Simulation summary

compound, space group, theory, bulk modulus [GPa]
WMo2B3, Cmcm, r²SCAN, 336